r2SCAN gives Ba₅CaAu₄ [C2/m] a field gradient Vzz (Ca) of 0.28 ×10²¹ V/m², a field gradient's asymmetry (Ca) of 0.10, a quadrupole coupling size (Ca) of 0.273 MHz and a highest NQR line (Ca) of 0.058 MHz.

r2SCAN gives Cs₂Rb₃AtO₆ [C2/m] an electrons per atom (filled shells, Cs 5p) of 5.9, a band centre from the valence band top (filled shells, Cs 5p) of -7.68 eV, an electrons per atom (filled shells, Rb 4p) of 6.0, a band centre from the valence band top (filled shells, Rb 4p) of -9.77 eV, an electrons per atom (filled shells, At 6p) of 1.6 and a band centre from the valence band top (filled shells, At 6p) of -4.60 eV.